| Compound | System | Method | Remark | Gallium-69 contact hyperfine constant [MHz] | Axial hyperfine coupling constant b of ⁶⁹Ga (with A∥ = a + 2b) [MHz] |
|---|---|---|---|---|---|
| GaN | complex of a substitutional Zn impurity at the Ga site and a N vacancy, charge +1, spin 1/2, about Cs symmetry, nucleus: Ga with 3 N at 1.90 Å, with the most spin, mean of 2 alike | r2SCAN on HSE06 geometries | this charge is never the stable one; the isotropic part lacks core polarization; in a test radical the isotropic part was over 25% off the all-electron value | 162 | 34.5 |